First-principles data

| crystal | space group | case | functional | remark | result |
|---|---|---|---|---|---|
| Y3AsTe2 | P-3m1 | - | HSE06 hybrid DFT | - | DOS within ~0.2 eV of EF 0.400 states/eV per atom; Hill-averaged shear modulus GH 40.17 GPa; aggregate Young's modulus Y (VRH) 101.0 GPa; elastic tensor component C11 122.0 GPa; elastic tensor component C12 34.64 GPa; elastic tensor component C13 53.01 GPa |
| CoPdSn4 | P4/mmm | - | mBEEF | - | formation energy -0.3 eV/atom |
| Ag3Cd2 | Immm | uniaxial [001] strain of -3% | DFT (PBEsol) | - | cell volume per atom 18 Å^3/atom |
| InGa3Te2S2 | P3m1 | +3.38% shear strain between [1-100] and [11-20] | optPBE-vdW | - | lowest Γ-point phonon frequency excluding acoustic modes (imaginary reported as negative) 14.73 1/cm |
| ordered In0.25Ga0.5Al0.25P | P-42m | - | DFT (PBEsol) | - | cell volume per atom 21 Å^3/atom |
| Ga3Ir2 | P-3m1 | - | DFT (PBEsol) | - | elastic tensor component C33 322.5 GPa; elastic tensor component C44 44.23 GPa; Poisson's ratio (Voigt–Reuss–Hill average) 0.360; aggregate compressional wave velocity VP 4.555 km s⁻¹; transverse sound velocity vt of the polycrystalline aggregate 2.133 km s⁻¹; Debye temperature from elastic constants 285.9 K |
| Cd2SnO4 | Pbam | - | DD-RSH-CAM | - | computed minimum direct band gap 3.135 eV |
| PbTl2I4 | C2/m | - | HSE06 hybrid DFT | - | mean bond length at the Tl site for 8-fold coordination 3.679 Å |
| ZrTiF6 | Fm-3m | - | vdW-DF-C09 | not the ground state | DOS within ~0.4 eV of EF 0.441 states/eV per atom; degree of spin polarisation around EF 91.03 %; highest spin moment of any atom 1.463 μ_B |
| Mo2C | P-3m1 | - | PET-MAD-S 1.6 (machine-learned potential) | - | lowest Γ-point phonon frequency excluding acoustic modes (imaginary reported as negative) 164.9 1/cm |
| Sr2HfS4 | I4/mmm | on the lattice of Ba2HfS4 | DFT (PBEsol) | - | strong-absorption onset (α = 10 μm⁻¹) 2.134 eV; reflectance at 589 nm 29.32 %; refractive index at a wavelength of 589 nm 3.293; k (589 nm) 0.453; refractive index at a wavelength of 193 nm 2.135; k (193 nm) 1.682 |
| GaScCs2Te4 | C2 | - | HSE06 hybrid DFT | - | computed minimum direct band gap 2.702 eV |
| PbSrNa2Cl6 | R3 | - | r2SCAN meta-GGA | - | computed band gap 4.8 eV |
| Pb2ZrCGe2 | I-4m2 | - | GAM | - | formation energy 1.0 eV/atom |
| HfVSi2O7 | C2 | - | LDA+U | doubtful | mh* (harmonic average over directions) 6.275 m_0 |
| TiZn6O8 | Fm-3m | uniaxial [111] strain of -1.5% | DFT-LDA | - | computed band gap 1.5 eV |